Simulation summary

Within DFT-r2SCAN, F on C's site next to Ga on Si's site in 4H-SiC [P63mc] (in its lowest form at each charge) (remark: not checked against measurements) is found to have a lowest principal value of the elastic dipole (positive if it expands the crystal) (charge +2, Fermi level at the valence band top) of 6.3 eV, a middle principal value of the elastic dipole (positive if it expands the crystal) (charge +2, Fermi level at the valence band top) of 12.3 eV and a highest principal value of the elastic dipole (positive if it expands the crystal) (charge +2, Fermi level at the valence band top) of 12.7 eV.
The V(Ge)-F(i) complex in Ge (germanium) (minimum-energy configuration at every charge state) was studied in DFT-r2SCAN, where its lowest principal value of the elastic dipole (positive if it expands the crystal) (charge +1, Fermi level at the valence band top) equals -6.8 eV, its middle principal value of the elastic dipole (positive if it expands the crystal) (charge +1, Fermi level at the valence band top) equals -2.2 eV and its highest principal value of the elastic dipole (positive if it expands the crystal) (charge +1, Fermi level at the valence band top) equals 7.5 eV.
Within DD-r2SCAN, the Ga(Ge)-Si(Ge) complex in argutite (germanium(IV) oxide) (minimum-energy configuration at every charge state) (remark: not checked against measurements) is found to have a lowest principal value of the elastic dipole (positive if it expands the crystal) (charge -1, Fermi level at the valence band top) of -4.4 eV, a middle principal value of the elastic dipole (positive if it expands the crystal) (charge -1, Fermi level at the valence band top) of -3.7 eV and a highest principal value of the elastic dipole (positive if it expands the crystal) (charge -1, Fermi level at the valence band top) of 0.2 eV.
Within DFT-HSE06, Co(i) in monoclinic zirconium(IV) oxide (lowest-energy structure on the migration pathway) (remark: a rival form or path lies close; the supercell may bias an open shell's anisotropy; not checked against measurements) is found to have a lowest principal value of the elastic dipole (positive if it expands the crystal) (charge +3, Fermi level at the valence band top) of 2.0 eV, a middle principal value of the elastic dipole (positive if it expands the crystal) (charge +3, Fermi level at the valence band top) of 12.5 eV and a highest principal value of the elastic dipole (positive if it expands the crystal) (charge +3, Fermi level at the valence band top) of 15.8 eV.